| Crystal | Case | Functional | Remark | Result |
|---|---|---|---|---|
| non-crystalline In-Zn oxide of metal composition In:Zn = 5:1 | In atom (bonded to 6 O; 3.75 Å from the defect) at an O vacancy holding one H (charge -1; as H on metal; the missing O was bonded to 3 In; nearest metals In at 1.7 Å, In at 1.9 Å, In at 2.3 Å, Zn at 3.0 Å and In at 3.8 Å) | DFT (r2SCAN) | such values missed their lab check, which had only other elements; a learned potential made the glass; it may ionize in a larger cell; metals trap two of the electrons, and in HSE06 such forms are almost never as stable as charge +1 | ¹¹⁵In C_Q 201 MHz; electric field gradient asymmetry parameter 0.61 |
| non-crystalline In-Zn oxide of metal composition In:Zn = 2:1 | In atom (bonded to 6 O; 3.71 Å from the defect) at interstitial H (charge +1; as a hydroxyl; nearest metals Zn at 2.4 Å, In at 2.8 Å, In at 2.8 Å, In at 2.9 Å and In at 3.2 Å) | HSE06 on r2SCAN geometries | such values missed their lab check, which had only other elements; a learned potential made the glass | ¹¹⁵In C_Q 211 MHz |
| a-InGaZnO (In:Ga:Zn = 2:3:1) | In atom (bonded to 5 O; to 6 O without the defect; 3.63 Å from the defect) at interstitial H (charge -1; as H on metal; nearest metals In at 1.8 Å, In at 2.1 Å, Ga at 2.7 Å, Ga at 2.8 Å and In at 3.2 Å) | DFT (r2SCAN) | such values missed their lab check, which had only other elements; a learned potential made the glass; the structure isn't a minimum in HSE06; usually not the lowest form at this charge; includes a lasting rearrangement of the glass | ¹¹⁵In C_Q 202 MHz; electric field gradient asymmetry parameter 0.46 |
| non-crystalline In-Ga oxide of metal composition In:Ga = 2:1 | In atom (bonded to 5 O at 2.08 to 2.24 Å), defect-free, quenched sample 3 | DFT (r2SCAN) | such values missed their lab check, which had only other elements; a learned potential made the glass | ¹¹⁵In C_Q 153 MHz; electric field gradient asymmetry parameter 0.29 |
| non-crystalline In-Zn oxide of metal composition In:Zn = 1:2 | In atom (bonded to 6 O; 2.61 Å from the defect) at interstitial H (charge +1; as a hydroxyl; nearest metals Zn at 2.3 Å, In at 2.5 Å, In at 2.6 Å, In at 2.8 Å and In at 2.9 Å) | LAK on r2SCAN geometries | such values missed their lab check, which had only other elements; a learned potential made the glass | ¹¹⁵In C_Q 74 MHz |
| a-InGaZnO (In:Ga:Zn = 5:1:6) | In atom (bonded to 5 O; 3.96 Å from the defect) at interstitial H (charge +1; as a hydroxyl; nearest metals Zn at 2.4 Å, Zn at 2.4 Å, In at 2.6 Å, Ga at 2.7 Å and In at 2.9 Å) | DFT (r2SCAN) | such values missed their lab check, which had only other elements; a learned potential made the glass | ¹¹⁵In C_Q 137 MHz; electric field gradient asymmetry parameter 0.33 |
| non-crystalline In-Ga oxide of metal composition In:Ga = 3:1 | In atom (bonded to 6 O at 2.12 to 2.52 Å), defect-free, quenched sample 5 | DFT (r2SCAN) | such values missed their lab check, which had only other elements; a learned potential made the glass | ¹¹⁵In C_Q 272 MHz; electric field gradient asymmetry parameter 0.68 |
| non-crystalline In-Ga oxide of metal composition In:Ga = 1:1 | In atom (bonded to 5 O at 2.09 to 2.19 Å), defect-free, quenched sample 7 | DFT (r2SCAN) | such values missed their lab check, which had only other elements; a learned potential made the glass | ¹¹⁵In C_Q 240 MHz; electric field gradient asymmetry parameter 0.80 |
| a-InGaZnO (In:Ga:Zn = 1:2:1) | In atom (bonded to 5 O; 3.99 Å from the defect) at an O vacancy (charge 0; the missing O was bonded to 1 In, 1 Ga and 1 Zn; nearest metals Ga at 1.7 Å, In at 1.8 Å, Zn at 1.9 Å, Ga at 3.7 Å and In at 4.0 Å) | HSE06 on r2SCAN geometries | such values missed their lab check, which had only other elements; a learned potential made the glass | ¹¹⁵In C_Q -256 MHz |
| a-InGaZnO (In:Ga:Zn = 3:2:1) | In atom (bonded to 5 O; to 6 O without the defect; 2.58 Å from the defect) at an O vacancy (charge +2; the missing O was bonded to 2 In, 1 Ga and 1 Zn; nearest metals In at 2.5 Å, Zn at 2.5 Å, In at 2.6 Å, Ga at 3.1 Å and Ga at 3.1 Å) | DFT (r2SCAN) | such values missed their lab check, which had only other elements; a learned potential made the glass | ¹¹⁵In C_Q 200 MHz; electric field gradient asymmetry parameter 0.47 |
| a-InGaZnO (In:Ga:Zn = 4:1:1) | In atom (bonded to 6 O; 3.97 Å from the defect) at interstitial H (charge +1; as a hydroxyl; nearest metals Zn at 2.5 Å, In at 2.6 Å, In at 2.6 Å, In at 3.3 Å and Zn at 3.4 Å) | DFT (r2SCAN) | such values missed their lab check, which had only other elements; a learned potential made the glass; the sign means little, as η is near 1 | ¹¹⁵In C_Q 236 MHz; electric field gradient asymmetry parameter 0.92 |
| a-InGaZnO (In:Ga:Zn = 1:3:6) | In atom (bonded to 6 O; to 5 O without the defect; 3.30 Å from the defect) at an O vacancy holding one H (charge -1; as H on metal; the missing O was bonded to 1 Ga and 3 Zn; nearest metals Ga at 1.8 Å, Zn at 2.0 Å, Zn at 2.0 Å, Zn at 2.6 Å and In at 3.3 Å) | HSE06 on r2SCAN geometries | such values missed their lab check, which had only other elements; a learned potential made the glass; it may ionize in a larger cell; metals trap two of the electrons, and in HSE06 such forms are almost never as stable as charge +1 | ¹¹⁵In C_Q -87 MHz |